DFT results

Ti-Cu compound TiCu3 in Fm-3m by MS-PBEl → ΔHf -0.10 eV per atom
Zr2SSe3 in C2/m by PET-OMat-S (machine-learned potential) (remark: doubtful: it includes the strain energy of another functional's geometry) → ΔHf -1.40 eV per atom
Cs4SiGeS6 in Cm by r2SCAN → ΔHf -1.26 eV per atom
In4P3Sb in P-43m by LDA (remark: doubtful: it includes the strain energy of another functional's geometry) → ΔHf -0.13 eV per atom